Computed values

According to PBE, Ir2GaB2 (No. 139) has a ΔH_f of -0.3 eV atom⁻¹.